Simulation summary

amorphous HfO₂ with 6.7 OH per 100 Å² of surface, reaction O-H* + HfCpCl3 → O-HfCl3* + CpH (HfCpCl3 = trichloro(cyclopentadienyl)hafnium) at a full inhibitor layer of butanethiol (bound by BuSH + OH* → C4H9S* + H2O; 3.3 per nm²), less one molecule per cell,, 1.19 nm² supercell, gas pressure 10 Pa by transition-state theory on optB88-vdW//r2SCAN+rVV10 (remark: not checked against measurements; one patch of a glass that a learned potential made; with estimated vibrations) → log10 of net reaction events per site per second at 150 °C, disregarding competing reactions -3.7, log10 of net reaction events per site per second at 250 °C, disregarding competing reactions -0.6, log10 of net reaction events per site per second at 350 °C, disregarding competing reactions -0.1